DFT results

crystal  symmetry  system  method  remark  result  measured
SnCr₃  Pm-3n, no. 223  -  BEEF-vdW  -  Poisson's ratio (Hill) 0.299; polycrystalline longitudinal sound velocity 6.194 km/s; polycrystalline shear wave velocity 3.317 km/s; Θ_D (elastic) 459.9 K  -
BiMnFr  P4/nmm, no. 129  -  PBEsol  -  Poisson's ratio (Hill) 0.204; polycrystalline longitudinal sound velocity 1.904 km/s; polycrystalline shear wave velocity 1.161 km/s; Θ_D (elastic) 116.6 K  -
alpha-CO  P2₁3, no. 198  -  r2SCAN+rVV10  -  Poisson's ratio (Hill) 0.323  -
TiK₂PoO₆  Fm-3m, no. 225  -  r²SCAN  -  Poisson's ratio (Hill) 0.215; polycrystalline longitudinal sound velocity 7.226 km/s; polycrystalline shear wave velocity 4.354 km/s; Θ_D (elastic) 611.4 K  -
PdBr₂  Pa-3, no. 205  -  LDA  -  Poisson's ratio (Hill) 0.403; polycrystalline longitudinal sound velocity 4.008 km/s; polycrystalline shear wave velocity 1.616 km/s; Θ_D (elastic) 197.2 K  -
ZrMnF₆  R-3, no. 148  -  PBEsol  doubtful  Poisson's ratio (Hill) -0.018  -
AlHf₃  Pm-3n, no. 223  -  PBEsol  -  Poisson's ratio (Hill) 0.277; polycrystalline longitudinal sound velocity 4.076 km/s; polycrystalline shear wave velocity 2.263 km/s; Θ_D (elastic) 276.8 K  -
HfO₂  Fm-3m, no. 225  same cell size and shape as NpO₂  PBEsol  -  Poisson's ratio (Hill) 0.263  unstrained HfO2 (phase not stated): Poisson's ratio = 0.2
NiCo₂Fe  I-4m2, no. 119  -  r²SCAN  -  Poisson's ratio (Hill) 0.327; polycrystalline longitudinal sound velocity 5.976 km/s; polycrystalline shear wave velocity 3.031 km/s; Θ_D (elastic) 455.8 K  -
Ni₄EuSb₂  I4/mcm, no. 140  -  PBEsol  -  Poisson's ratio (Hill) 0.372; polycrystalline longitudinal sound velocity 4.398 km/s; polycrystalline shear wave velocity 1.984 km/s; Θ_D (elastic) 263.9 K  -
Li3BiO4  I-43m  on the lattice of Li3NbO4  r²SCAN  -  Poisson's ratio (Hill) 0.299; polycrystalline longitudinal sound velocity 5.776 km/s; polycrystalline shear wave velocity 3.093 km/s; Θ_D (elastic) 489.9 K  -
B2 LaAg  -  -  PBEsol  -  Poisson's ratio (Hill) 0.403; polycrystalline longitudinal sound velocity 3.073 km/s; polycrystalline shear wave velocity 1.239 km/s; Θ_D (elastic) 140.3 K  Debye temperature = 125 K (cubic, calorimetric)
Li2Ti3NbO8  P4332  -  r²SCAN  -  Poisson's ratio (Hill) 0.306; polycrystalline longitudinal sound velocity 7.236 km/s; polycrystalline shear wave velocity 3.822 km/s; Θ_D (elastic) 574.7 K  -
OsBe₄Ge  F-43m, no. 216  same cell size and shape as Be₄FeGe  PBEsol  -  Poisson's ratio (Hill) 0.322; polycrystalline longitudinal sound velocity 6.643 km/s; polycrystalline shear wave velocity 3.401 km/s; Θ_D (elastic) 551.7 K  -
InCo₇  Fm-3m, no. 225  -  r²SCAN  doubtful: two programs disagree under PBEsol  Poisson's ratio (Hill) 0.353  -
cubic perovskite BaNbO3  Pm-3m  at 2 GPa  LDA  -  Poisson's ratio (Hill) 0.274; polycrystalline longitudinal sound velocity 7.208 km/s; polycrystalline shear wave velocity 4.024 km/s; Θ_D (elastic) 564.7 K  -